Computed values

| crystal | space group | system | functional | remark | result |
|---|---|---|---|---|---|
| intermetallic CuAl2 | I4/mcm | added Al atom, kick-out configuration on an Cu site | LAK + defect scattering theory | not checked against measurements; less reliable, as a host atom has left its site | Δρ_0,avg/c in the dilute limit 5.64 μΩ cm per at.% |
| wurtzite AlN | - | Mg_Al-Y_Al complex, charge 0, spin 1/2, about Cs symmetry, nucleus: N with 3 Al at 1.85 to 1.88 Å and 1 Y at 2.14 Å, 3.7 Å from the atom with the most spin, mean of 2 alike | HSE06 | - | ¹⁴N HFC principal value A_ii (lowest in magnitude) -0.35 MHz; intermediate-magnitude principal value of the ¹⁴N hyperfine tensor -0.57 MHz; largest-magnitude principal component of the nitrogen-14 hyperfine interaction 3.01 MHz; core polarisation term of the ¹⁴N isotropic HFCC -1.16 MHz |
| hafnium oxide (HfO2) | Pca2_1 | F_O-La_Hf complex, charge -1, spin 1/2, on the O site with 3 Hf at a mean 2.10 Å, about C1 symmetry, nucleus: La with 7 O at 2.20 to 2.77 Å and 1 F at 2.47 Å, part of the defect, 3.82 Å from the atom with the most spin | HSE06 | hardly checked against measurements for such a metal; this charge is never the stable one; the electron may be partly the host's own; the isotropic part lacks core polarization | lanthanum-139 principal hyperfine constant closest to zero 1.75 MHz; lanthanum-139 principal hyperfine constant A_2 (second largest in magnitude) 2.16 MHz; largest-magnitude principal value of the ¹³⁹La hyperfine tensor 4.35 MHz |
| quartz (SiO2) | P3_221 | Sn_Si-Na_i complex, charge 0, spin 1/2, about C1 symmetry, nucleus: O with 1 Si at 1.60 Å, 1 Sn at 2.05 Å and 1 Na at 2.42 Å, 2.05 Å from the atom with the most spin | DD-PBE0 on HSE06 geometries | - | a_iso(¹⁷O) -104 MHz; anisotropic part b of the ¹⁷O hyperfine interaction (A∥ = a_iso + 2b) -27.3 MHz; ¹⁷O quadrupolar coupling constant C_Q 4.07 MHz; N↑ − N↓ in the atom's Voronoi cell 0.162 electrons |
| a-InGaZnO (In:Ga:Zn = 5:1:6) | - | Zn atom (neighbours O at 1.97, 1.98 and 1.98 Å; H at 1.59 Å; nearest metal Zn at 2.84 Å; 1.59 Å from the defect) at an O vacancy with one H 2.5 Å away (charge -1; as H on metal; the missing O was bonded to 2 In and 2 Zn; the metals nearest to the vacant site are In at 1.6 Å, In at 1.9 Å, In at 2.5 Å, Zn at 2.5 Å and Zn at 2.8 Å) | LAK ΔSCF on r²SCAN geometries | not checked against measurements; a learned potential made the glass; it may ionize in a larger cell; metals trap two of the electrons, and in HSE06 such forms are almost never as stable as charge +1; includes a lasting rearrangement of the glass; without the cell's charged background, about 0.2 eV higher per unit of positive charge | ΔE_B(Zn 2p) with respect to the pristine-film Zn average -0.11 eV |
| surface reaction SiH3Cl* → SiH3* + Cl* over IrSi(011), Si-terminated, axes b < a < c, with a preadsorbed F density of 5.1 per nm² | - | surface cell area 1.57 nm² | harmonic transition-state theory on optB88-vdW//rev-vdW-DF2 | the same calculation in rev-vdW-DF2 missed its lab check on clean surfaces' barriers | common logarithm of the rate constant of the back reaction in s⁻¹ per site, at 300 °C and unit coverages -8.1; log10 of the reactive uptake coefficient at 300 °C, excluding site blocking by the layer -14.0 |
| am-Ta2O5 with a surface OH concentration of 4.7 per nm² | - | N atom (bonded to 2 C and Si, and to Ta of the surface) of intact adsorbed SiMe3(NMe2), areal coverage of 0.79 per square nanometer | HSE06 ΔSCF on r²SCAN+rVV10 geometries | its lab check passed, but had no case like this; one small patch, and a learned potential made the glass; the surface is metastable, as it has a lower form; at best metastable, as a reacted form is lower | BE(N 1s) relative to E_vac of the surface prior to adsorption (single-line experimental calibration) 403.50 eV |
| rutile TiO2 | - | Al_Ti-H_i complex, C1 geometry, q = 0 | r2SCAN | the perfect host has unstable modes in r2SCAN | H–O bond length at the defect 0.976 Å; H...O separation between the hydrogen of the defect and the closest acceptor it points towards 2.141 Å; average distance between the defect Al atom and 6 neighboring O atoms 1.920 Å; total spin magnetic moment 0 μ_B |
| Ge(111) surface with every top-layer Ge atom singly H-terminated | - | reaction Ge-H* + Si2Cl6 → Ge-Si(SiCl3)Cl2* + HCl (ligand exchange on a hydrogen-ended surface; SiCl3 = trichlorosilyl), 1.25 nm² surface cell | HSE06-D3(BJ)//r²SCAN+rVV10 | not checked against measurements | reactant adsorption energy (negative if bound) -0.56 eV; reaction energy ΔE, separated reactants → separated products 0.00 eV; reaction energy excluding product desorption (separated reactants to adsorbed products) -0.24 eV; E_des of the gaseous product 0.23 eV |
| ordered Hf0.5Zr0.5O2 | Pc | La_Hf-Ti_Hf complex, polar orthorhombic phase, Hf and Zr in alternate (001) planes, charge 0, spin 1/2, about C1 symmetry, nucleus: Zr with 7 O at 2.03 to 2.24 Å, 3.21 Å from the atom with the most spin | DD-PBE0 on HSE06 geometries | hardly checked against measurements for such a metal; a lower, rearranged state exists; the isotropic part is numerically unsure by about 3 MHz; the isotropic part lacks core polarization | isotropic ⁹¹Zr HFCC 3.17 MHz |
| CuAu-ordered Ga0.5Al0.5As | - | Re_Al center, chemically ordered alloy, elemental reservoirs (Δμ_i = 0 for all species) | rev-vdW-DF2 with HSE06 band edges | not checked against measurements | defect formation energy with E_F halfway between the VBM and CBM 3.66 eV; most stable charge state with the Fermi level at midgap 0.00 e |
| Ru(0001) fully covered with fcc-site H | - | O atom (in a molecule with no bond to the surface; bonded to C and Hf; O-C 1.39 Å, O-Hf 1.93 Å; one of 3 alike) of intact adsorbed Hf(OMe)4, areal coverage of 0.99 per square nanometer | r²SCAN on r²SCAN+rVV10 geometries | - | Bader effective charge of oxygen in the ground state -1.24 e |
| a-InGaZnO (In:Ga:Zn = 1:2:1) | - | O atom (bonded to 1 Ga and 2 Zn; 2.68 Å from the defect) at an O vacancy holding one H (charge -1; as H on metal; the missing O was bonded to 1 In and 2 Ga; nearest metals Ga at 1.9 Å, Ga at 1.9 Å, Zn at 3.0 Å, Ga at 3.1 Å and Ga at 3.2 Å) | HSE06 on r²SCAN geometries | such values missed their lab check; a learned potential made the glass; it may ionize in a larger cell; metals trap two of the electrons, and in HSE06 such forms are almost never as stable as charge +1; includes a lasting rearrangement of the glass | ¹⁷O quadrupolar coupling constant C_Q 4.87 MHz |
| zinc blende GaAs | - | Mg_Ga-O_As complex, charge 0, atom: As with 3 Ga at 2.42 to 2.43 Å and 1 Mg at 2.60 Å, 2.6 Å from the defect | r2SCAN | - | ground-state partial charge on arsenic from Bader analysis -0.90 e; change in As Bader charge relative to the perfect crystal -0.23 e |
| interstitial Ir in amorphous Nb2O5 | - | averaged over the lowest-energy site in each cell | DD-PBE0 on r²SCAN geometries | not checked against measurements; a learned potential made the glass | (+3/+1) transition level above the valence band 2.98 eV |
| reaction of adsorbed NH3 with adsorbed F to form adsorbed NH2 and adsorbed HF on the Al-terminated (100) facet of NiAl | - | - | harmonic transition-state theory on RPBE//rev-vdW-DF2 | a lower minimum lies just before the saddle; a reactant or product has no intact minimum | log10 k_fwd (s⁻¹ per site, unit coverages) at 200 °C -6.6; log10 k_fwd (s⁻¹ per site, unit coverages) at 300 °C -3.4; log10 k_fwd (s⁻¹ per site, unit coverages) at 400 °C -1.1 |
| WO2* → WO* + O* on Si-terminated tetragonal WSi2(112) with 12.1 O/nm² preadsorbed | - | surface cell area 1.24 nm² | r²SCAN+rVV10//rev-vdW-DF2 | the same calculation in rev-vdW-DF2 missed its lab check on clean surfaces' barriers; the surface itself rearranges; the layer rearranges into a higher form than its reference, and a lower one may exist; may include a further rebuilding of the surface; no saddle, and the path may rise further | proposed-path peak energy vs. separately adsorbed products 0.54 eV |
| rhombohedral BaTiO3 | R3m | interstitial Ni | r2SCAN | - | d_min(Ni–O), q = +4 1.80 Å; d_min(Ni–O), q = +3 1.80 Å; d_min(Ni–O), q = +2 1.87 Å; d_min(Ni–O), q = +1 1.96 Å; d_min(Ni–O), q = 0 1.78 Å |
| the fifth transition state in the aqueous cleavage of the Si-N bond of SiF2-NH in the ring SiF2NH(SiH2NH)3 (a cluster model of silicon nitride) by HF | - | 3 further explicit waters, etchant at 1 mol/L, associative path; at this point: Si-N breaks | B3LYP-D4/C-PCM | - | r(Si–N_leaving) 3.147 Å; modulus of the imaginary frequency ω_i 66 1/cm |
| beta-Si3N4 | P6_3/m | Hf_Si-V_N complex, N site, CN = 3 (Si), d_avg = 1.74 Å, M = 0 μB (q = -1), 1 μB (q = -2), metastable at q = -1 | r2SCAN | such values missed their lab check | free-to-bound emission linewidth at 0 K (hole capture in charge state -2) 0.50 eV |
| CH3CH2OH* dissociation to CH3CHOH* + H* on CO/Mo(110) with 10.7 CO species/nm² | - | surface cell area 1.12 nm² | harmonic transition-state theory on rev-vdW-DF2 | this method missed its lab check on clean surfaces' barriers | log10 of the forward rate constant in s⁻¹ at 200 °C 1.9; log10 of the forward rate constant in s⁻¹ at 300 °C 3.8; log10 of the forward rate constant in s⁻¹ at 400 °C 5.1; log10 of the reactive uptake coefficient at 300 °C, excluding site blocking by the layer -10.6 |
| diamond (C) | - | Au_C center, M_tot = 1 μ_B at q = +2, M_tot = 2 μ_B at q = +1 | HSE06 | the spin is unsure; from an extrapolated curve; such barriers missed their lab check, and real ones can be far lower | height of the crossing point above the initial-state minimum in the configuration coordinate diagram, hole capture at q = +1 0.23 eV |
| hydroxyl-terminated wurtzite ZnO(0001) with bridging OH at a surface density of 5.6 nm⁻² | - | Cl atom (bonded to Cl, and to O of the surface) of intact adsorbed Cl2, areal coverage of 0.92 per square nanometer | r²SCAN ΔSCF on r²SCAN+rVV10 geometries | not checked against measurements; the slab has an unscreened polarization field; partly dissociated, with a bond stretched by over 18%; at best metastable, as a reacted form is lower; a bond of the surface opens | ΔBE_initial(Cl 2p3/2) vs Cl bonded to Cl in gas-phase Cl2 -1.38 eV |
| SiF(CH3)2* dissociation into SiFCH3* and CH3* on Pt(111) | - | - | r²SCAN+rVV10//rev-vdW-DF2 | the same calculation in rev-vdW-DF2 missed its lab check | E_a from the adsorbed reactant 0.35 eV |